When In2SbGaAlAs5 in Cm, #8 (+4.5% strain applied along the [001] axis) is calculated with SevenNet-0 (machine-learned potential), the volume per atom is 28.1 Å³/atom.
When SnPb3S8 in R-3 is calculated with LDA, the calculated band gap is 0.28 eV.